First-principles data

* silver antimonate (R-3c): MACE-MPA-0 (machine-learned potential) ΔHf -1.04 eV per atom
* LaCI, neutral C vacancy in a sheet, 24-atom cell: PBEsol calculated HOMO-LUMO gap 0.000 eV
* Hf3ZrMo8 (R3m), neutral Hf vacancy (next to 3 Hf, 12 Mo and 1 Zr), 36-atom cell: r2SCAN near-Fermi-level density of states (DOS, window half-width ≈ 0.4 eV) 0.673 states/eV per atom
* NiCuSe2S2 (P2/m): PBE (remark: doubtful: it includes the strain energy of another functional's geometry) ΔHf -0.13 eV per atom
* ordered W0.25Mo0.75S2 (P-6m2), neutral W self-interstitial, 48 atoms per supercell, pure elements as reference: rVV10 energy of formation 5.68 eV
* Na2KAsO4 (I-42m), substitutional Si impurity at the As site, 1 out of 4: r2SCAN a 5.706 Å, unit-cell parameter c 7.269 Å, average distance from the impurity site to the 4 nearest atoms 1.634 Å, atomic volume change ΔΩ/Ω0 -0.489 %
* CsCl-type CsI (Pm-3m), (110) surface, 12.7 Å film: PBEsol IP 4.97 eV [experimental value: CsI (Pm-3m): ionisation energy 6.4 eV (photoemission threshold)]
* wurtzite indium antimonide: PBEsol ΔHf -0.06 eV per atom [experimental value: InSb (cubic, F-43m): formation enthalpy -30.5 kJ/mol, or -0.158 eV/atom (298 K)]
* AlAu2Mn (Fm-3m), (110) slab, 6.8 Å slab: PBE surface energy per unit area 0.97 J/m2
* W2Nb (Fmmm), (100) slab, 8.0 Å slab: PBE work function φ 4.09 eV
* Bi2AlGaO6 (R3): PBE ΔHf -1.75 eV per atom
* Sn5Si9 (Cm), B substituting for Si (site 4 of 9), 1 in 27: PBE near-Fermi-level density of states (DOS, window half-width ≈ 0.4 eV) 0.095 states/eV per atom